Computed values

The adsorbed product of the step O-H* + O-Mg(C5H5)* → (O)2Mg* + CpH (earlier: MgCp2 binds at O-H and loses Cp as CpH) on SiO2 (amorphous, 4.1 surface OH per nm²) (coverage 0.69 per nm²) was studied in r2SCAN on r2SCAN+rVV10 geometries (remark: one small patch, and a learned potential made the glass; the surface is metastable, as it has a lower form; the product may have lower forms), where its change in vacuum level on adsorption (after minus before) equals -0.75 eV.

Within r2SCAN on r2SCAN+rVV10 geometries, the adsorbed product of the step HfCl4 → HfCl3* + Cl* on Al2O3(0001) (α phase, clean surface) (coverage 0.73 per nm²) (remark: the product may have lower forms) is found to have a change in vacuum level on adsorption (after minus before) of 1.37 eV.

Intact adsorbed HfF4 on 2×1-reconstructed Si(100) slab with both atoms of every dimer singly Cl-terminated (coverage 0.85 per nm²) was studied in r2SCAN on r2SCAN+rVV10 geometries (remark: at best metastable, as a reacted form is lower), where its change in vacuum level on adsorption (after minus before) equals 0.51 eV.